Computed values

At the r2SCAN+rVV10 level, MgSb4Se7 (space group No. 164) shows a density of 5.63 g/cm³, an energy above competing phases of 24 meV/atom and a cohesive energy of 3.12 eV/atom.